crystal & symmetry & system & method & remark & result \\
\hline
SnGe4 & R3m & +1.2% biaxial strain in the (010) plane & GGA-PBE & - & length of lattice vector c 52.04 Å; ρ$_{calc}$ 5.070 g/cm³; average nearest-neighbor distance 2.548 Å; shortest Ge–X distance (X in the first shell) 2.511 Å; longest Ge–X distance (X = first-shell neighbor) 2.713 Å; (010) out-of-plane strain -0.603 % \\
ZrSSe & - & isolated sheet & GGA-PBE & doubtful & electron affinity χ 5.16 eV \\